compound	case	method	remark	result
α-cristobalite SiO2(101) with a single-silanol density of 4.9 nm⁻²	reaction O-H* + TiBr4 → O-TiBr3* + HBr (first ligand exchange), cell area 1.63 nm²	r²SCAN+rVV10	not checked against measurements	reactant Ead (negative for exothermic adsorption) -0.69 eV; ΔE_rxn (separated reactants → separated products) -0.24 eV; reaction energy ΔE from non-interacting reactants to adsorbed products, desorption not included -0.66 eV; E_des of the gas-phase product 0.43 eV
iodine-passivated Si(100)-2×1 surface with one iodine atom on each dimer atom	etch step (*Si)2(*SiI)SiI + I2(g) → (*Si)(*SiI)SiI2 + *SiI (I2 breaking the Si-Si back bond), cell area 1.18 nm²	r²SCAN+rVV10	not checked against measurements; includes the strain of a crowded layer	initial-state adsorption energy Ead (negative for binding) -0.32 eV
bare monoclinic ZrO2(-111)	etch step NF3(g) → 2 F (each on 1 Zr) + F (on 2 Zr) + N (on 1 O), which forms NO, where the NO is held as a cation (NF3 breaking its N-F bond), 1.33 nm² cell	RPBE//r²SCAN+rVV10	not checked against measurements	binding energy of the reactant on the surface before reaction (negative if bound) 0.22 eV; reaction energy from the separated reactants to the product -4.50 eV
Cl-passivated Si(001)-(2×1) with one Ge atom immediately below the reaction site	reaction H2(g) + Cl* → H* + HCl(g) (exchange with a surface group; the two bonds swap partners) at a surface Si atom, 2.36 nm² supercell	ωB97M-V//r²SCAN+rVV10 with a CCSD(T) cluster correction	not checked against measurements	pre-reaction adsorption energy, negative when bound -0.04 eV; ΔE_rxn from the separated reactants to the separated products 0.71 eV; product-complex energy relative to the separated reactants (products adsorbed, not yet desorbed) 0.56 eV; desorption energy of the gas-phase product 0.14 eV